Simulation summary

BaZrPd2Sb2 [P-3m1], (11-20) surface, 4.6 Å film / WC (remark: doubtful: it includes the strain energy of another functional's geometry) / surface energy γ: 1.03 J m-2
LaRu2GeSi [I4mm], (100) surface, 4.2 Å film / DFT (r2SCAN) / surface energy γ: 1.96 J m-2
Ir3Co [P-6m2], (11-20) surface, 6.7 Å film / hybrid DFT (HSE06) (remark: doubtful: it includes the strain energy of another functional's geometry) / surface energy γ: 2.71 J m-2
TaPd2 [I4/mmm], (001) surface, 4.2 Å film / DFT (r2SCAN) / surface energy γ: 2.21 J m-2
Co1 Mo3 Ni2 Si3 (100) surface [No. 44], slab thickness = 7.4 Å / DFT (PBEsol) / surface energy γ: 2.06 J m-2
Cr1 V4 (10-11) surface [No. 166], slab thickness = 10.3 Å / hybrid DFT (HSE06) (remark: doubtful: it includes the strain energy of another functional's geometry) / surface energy γ: 2.99 J m-2
VCu2 [P6/mmm], (11-20) surface, 8.3 Å film / DFT (PBEsol) / surface energy γ: 2.52 J m-2
Cd2 F5 K1 (100) surface [No. 71], slab thickness = 8.7 Å / DFT (PBEsol) / surface energy γ: 0.50 J m-2
Bi1 C2 In1 Nb4 (11-20) surface [No. 187], slab thickness = 6.5 Å / DFT (r2SCAN) / surface energy γ: 1.84 J m-2
Ca1 Pd2 Sn1 (100) surface [No. 59], slab thickness = 11.4 Å / r2SCAN-L (remark: doubtful: it includes the strain energy of another functional's geometry) / surface energy γ: 0.91 J m-2
Ag3 Al3 Cu2 (11-20) surface [No. 160], slab thickness = 4.2 Å / HSE12s (remark: doubtful: it includes the strain energy of another functional's geometry) / surface energy γ: 0.99 J m-2
Ag1 Al2 Pt1 Ti2 (11-20) surface [No. 187], slab thickness = 8.8 Å / PET-OMat-S (machine-learned potential) / surface energy γ: 1.52 J m-2
Cu1 Ge1 N1 O1 (010) surface [No. 26], slab thickness = 13.5 Å / DFT (r2SCAN) / surface energy γ: 1.51 J m-2
Cu1 Ni5 (110) surface [No. 123], slab thickness = 5.2 Å / DFT (PBEsol) / surface energy γ: 2.57 J m-2
ordered HgSe₀.₂Te₀.₈ (010) surface [No. 8], slab thickness = 9.1 Å / r2SCAN+SOC (remark: doubtful: it includes the strain energy of another functional's geometry) / surface energy γ: 0.13 J m-2
Ag1 Ba1 I3 (001) surface [No. 12], slab thickness = 10.2 Å / hybrid DFT (HSE06) / surface energy γ: 0.12 J m-2
Cs3H2F [I4/mmm], (110) surface, 12.2 Å film / WC (remark: doubtful: it includes the strain energy of another functional's geometry) / surface energy γ: 0.10 J m-2
VTaC2 [C2/m], (100) surface, 12.9 Å film / PET-MAD-S 1.6 (machine-learned potential) / surface energy γ: 1.54 J m-2
C1 N2 Nb2 W1 (11-20) surface [No. 187], slab thickness = 7.3 Å / r2SCAN+SOC (remark: doubtful: it includes the strain energy of another functional's geometry) / surface energy γ: 2.93 J m-2
Mn1 P1 Rh1 (001) surface [No. 62], slab thickness = 7.0 Å / DFT (r2SCAN) / surface energy γ: 1.49 J m-2
In1 P1 (100) surface [No. 136], slab thickness = 10.8 Å / Vashishta (force field) / surface energy γ: 0.32 J m-2; vs experimental value: In1 P1 (F-43m): surface energy 0.86 J/m² (single crystal, (110) face, indentation bend fracture)
Ir1 Lu1 Sn1 (10-10) surface [No. 189], slab thickness = 12.9 Å / hybrid DFT (HSE06) (remark: doubtful: it includes the strain energy of another functional's geometry) / surface energy γ: 1.54 J m-2
Cu1 Ga1 Zr1 (11-20) surface [No. 187], slab thickness = 8.3 Å / r2SCAN+D3(BJ)-ATM (remark: doubtful: it includes the strain energy of another functional's geometry) / surface energy γ: 2.26 J m-2
Co1 Ge1 U1 (010) surface [No. 62], slab thickness = 6.5 Å / BEEF-vdW (remark: doubtful: it includes the strain energy of another functional's geometry) / surface energy γ: 1.48 J m-2